Calculated properties

Crystal & Space group & Case & Method & Remark & Surface energy [J/m2] \\
\hline
alpha-V2Cu3O8 & P-1, No. 2 & (1-10) surface & r2SCAN+U & - & 0.60 \\
Ca8Ta11AsO38 & P2 & (001) surface & r2SCAN & - & 1.08 \\
Cu3PdLa2 & Pmma, No. 51 & (101) surface & r2SCAN & - & 0.98 \\
InCuO3 & R3m, No. 160 & (01-18) surface & r2SCAN & - & 0.94 \\
tetragonal YC2 & I4/mmm & (001) surface & r2SCAN & - & 1.16 \\
In3Zr5Si & P63/mcm, No. 193 & (11-22) surface & r2SCAN+rVV10 & - & 1.84 \\
Zn2MgO3 & Imm2, No. 44 & (100) surface & r2SCAN & - & 1.28 \\
AlTi3N & Cmcm, No. 63 & (130) surface & r2SCAN & - & 2.08 \\
Ga7CuPr2 & P4mm, No. 99 & (112) surface & r2SCAN & - & 0.84 \\
CaSO4 & I41/amd, No. 141 & (310) surface & r2SCAN & - & 0.49 \\
Pd5Ba2Ge4 & Cmce, No. 64 & (110) surface & r2SCAN & - & 0.91 \\
Tl5Mg7 & C2/m, No. 12 & (311) surface & r2SCAN+rVV10 & - & 0.61 \\
Sc5C & C2/m, No. 12 & (101) surface & r2SCAN & - & 1.16 \\
tetragonal CaTiO3 & I4/mcm & (110) surface & r2SCAN+rVV10 & - & 1.44 \\
LiAg15Ga16Se24S8 & P1 & (121) surface & r2SCAN & may be polar & 0.53 \\
La24LuIn7O48 & Cm & (021) surface & r2SCAN & - & 0.80 \\